Within B2GP-PLYP-D3(BJ)//ωB97X-D3(BJ), the gas-phase dissociation Ir(cod) → Ir + cod (cod: 1,5-cyclooctadiene) (remark: not checked against measurements; includes a large, rough spin-orbit shift) is found to have a bond dissociation energy at 0 K of 3.52 eV.